Simulation summary

Task: estimate the DD-PBE0 result for substitutional Cl at the O site in amorphous InGaZnO₄ quenched at 270 K/ps (O site originally coordinated by three Zn at 1.89, 1.95 and 2.10 Å and one In at 2.17 Å) (remark: a learned potential made the glass; not checked against measurements; one site in one model; includes a lasting rearrangement of the glass).
Answer: (+1/-1) CTL below the CBM 0.06 eV